Compound & Space group & Case & Method & Result \\
\hline
fluorite-type CoSi2 & Fm-3m, cubic & ε_[111] = +2%, uniaxial & GFN1-xTB (tight binding) & min. optical phonon freq. at Γ (imag. as negative) 296.7 cm^-1 \\
Ru2CoPdSi8 & R3m, rhombohedral & - & MACE-MPA-0 (machine-learned potential) & min. optical phonon freq. at Γ (imag. as negative) 42.36 cm^-1 \\
alpha-PbO2-type TiO2 & - & under uniaxial strain of +1% in the [001] direction, other dimensions fixed & Buckingham (force field) & min. optical phonon freq. at Γ (imag. as negative) 223.4 cm^-1 \\
ZrHfO4 & I-4m2, tetragonal & constrained to the ZrTiO4 lattice & GGA-PBEsol & min. optical phonon freq. at Γ (imag. as negative) -36.31 cm^-1; average high-frequency dielectric constant 4.331; mean long-wavelength refractive index 2.081; ne − no -0.056 \\
CuAlNF & P3m1 & - & PET-MAD-S 1.6 (machine-learned potential) & min. optical phonon freq. at Γ (imag. as negative) -77.42 cm^-1 \\
TaVN2 & Imm2, orthorhombic & - & MACE-MPA-0 (machine-learned potential) & min. optical phonon freq. at Γ (imag. as negative) 121.3 cm^-1 \\
hcp Cd & - & - & r²SCAN+D3(BJ) & min. optical phonon freq. at Γ (imag. as negative) 39.26 cm^-1 \\
PdNi3Si2 & P-3m1, trigonal & - & PET-OMat-S (machine-learned potential) & min. optical phonon freq. at Γ (imag. as negative) 118.7 cm^-1 \\
MgCdSSe & P3m1 & - & r²SCAN & min. optical phonon freq. at Γ (imag. as negative) 59.05 cm^-1; average high-frequency dielectric constant 4.888; mean long-wavelength refractive index 2.211 \\
SnPtS4 & P2/m, monoclinic & (100) plane strained biaxially by -1% & PBE+D3(BJ) & min. optical phonon freq. at Γ (imag. as negative) 101.0 cm^-1 \\
CuAu-ordered AlGaN2 & - & (001) in-plane biaxial strain of +2%, no out-of-plane cell relaxation & GGA-PBEsol & min. optical phonon freq. at Γ (imag. as negative) 251.8 cm^-1 \\
InB2P2As & I-4m2 & - & PET-OMat-S (machine-learned potential) & min. optical phonon freq. at Γ (imag. as negative) 100.1 cm^-1 \\